Cd<sub>2</sub>Zn<sub>3</sub>Se<sub>2</sub>Te<sub>3</sub> (010) (Cm), 4.3 Å thick layer | HSE | calculated bandgap energy 2.99 eV
Rb<sub>2</sub>TiCl<sub>4</sub>Br<sub>2</sub> (I4/mmm), selenium incorporated on the chlorine sublattice, substituted fraction x = 1/16 | HSE | calculated largest energy gap near the Fermi level 1.851 eV | calculated energy separation between the highest filled and lowest empty states 1.851 eV | total spin magnetic moment of the cell 1 μ_B | maximum local spin moment 0.551 μ_B
Hf2Si (P-62m), (10-10) surface, 6.3 Å film | GGA-PBEsol | near-Fermi-level density of states (DOS, window half-width ≈ 0.2 eV) 1.325 states/eV per atom
MgNb<sub>2</sub>Rh<sub>3</sub> (110) (P4/mmm), 8.3 Å thick layer | r²SCAN | surface energy σ 2.11 J/m2
NiAl<sub>6</sub> (11-20) (R-3), 11.0 Å thick layer | PBEsol+DMFT | largest long-lived d-shell local moment in the paramagnetic state 0.050 μ_B | largest instantaneous d-shell magnetic moment 0.991 μ_B | mass enhancement m*/m 1.057
α-Sr<sub>2</sub>VO<sub>4</sub>, phosphorus incorporated on the oxygen sublattice (next to 1 V), substituted fraction x = 1/20 | PBEsol+DMFT | largest long-lived d-shell local moment in the paramagnetic state 0.669 μ_B | largest instantaneous d-shell magnetic moment 1.575 μ_B
VMo<sub>3</sub> (Fm-3m) | HSE | near-Fermi-level density of states (DOS, window half-width ≈ 0.2 eV) 0.426 states/eV per atom | mean carrier speed at the Fermi energy 8.043 10⁵ m/s
La<sub>2</sub>Pd<sub>2</sub>Pb (P4/mbm), aluminum incorporated on the lead sublattice, substituted fraction x = 1/6 | GAM (remark: doubtful: it includes the strain energy of another functional's geometry) | energy of substitution 0.77 eV